Simulation summary

Task: estimate the r²SCAN result for I at a vacancy trap on the N sublattice of titanium aluminum nitride TiAlN2 (I41/amd, #141) (I adjacent to 3 Al, 3 Ti, 10 N) (remark: rough, from a coarse k-mesh).
Answer: trace of the relaxation volume tensor 25.3 Å³

Task: estimate the ωB97X-D3(BJ) result for the saddle point for the gas-phase InF3 + Si2Cl6 → In(SiCl3)F2 + SiCl3F silylation reaction (on the singlet potential energy surface).
Answer: bond-forming Si···F distance 1.68 angstrom and Mayer bond index for the forming Si-F bond 0.82

Q: What does CCSD(T)//ωB97X-D3(BJ) give for gas-phase ligand exchange between MoO2Br2 and In(CH3)3 to form MoO2(CH3)Br and In(CH3)2Br (remark: not checked against measurements)?
A: The enthalpy change from reactants to products at 298 K is -47.1 kJ mol⁻¹.

Q: What does LAK on r2SCAN+rVV10 geometries give for WS2 (2H polytype, P63/mmc) containing 7.7×10²⁰ Cl atoms per cm³ on 2.08% of its S lattice sites (bulk layered material, dopants in the neutral charge state, periodically repeated, pristine-host r2SCAN+rVV10 cell, 3m point symmetry at the dopant site, without SOC) (remark: not checked against measurements; another form is close in energy, and other methods may prefer it; its carriers are neither clearly free nor bound)?
A: The energy of the conduction valley at 0.25 of the way from K to H relative to the band edge in the undoped host is 0.163 eV and the Δ(E_valley − E_CBM) on doping for the conduction valley at fraction 0.25 from K toward H is 0.086 eV.